Formula, Space group, Case, Theory, Remark, Surface formation energy [J/m²]
Fe7Si, I4/mmm, "(100)-oriented surface, thickness t = 5.9 Å", HSE, doubtful: it includes the strain energy of another functional's geometry, 2.0
Hg5Se2Te3, I-4m2, "(100)-oriented surface, thickness t = 9.0 Å", PET-MAD-S 1.6 (machine-learned potential), -, 0.2
WTa, Fd-3m, "(311)-oriented surface, thickness t = 7.7 Å", r²SCAN+rVV10, -, 3.9
AlGaP2, P2/m, "(001)-oriented surface, thickness t = 19.4 Å", r²SCAN, -, 0.4
MnCaSb2, P4/nmm, "(100)-oriented surface, thickness t = 6.4 Å", HSE, not the ground state; doubtful: it includes the strain energy of another functional's geometry, 1.1
InHf2C, R3m, "(11-20)-oriented surface, thickness t = 6.6 Å", SevenNet-0 (machine-learned potential), -, 1.8
BaInP, P4/nmm, "(110) surface, 9.6 Å film", GGA-PBEsol, -, 0.3
Al2SrGe2O8, P-3, "(11-20)-oriented surface, thickness t = 8.0 Å", rigid-ion Morse (force field), -, 1.6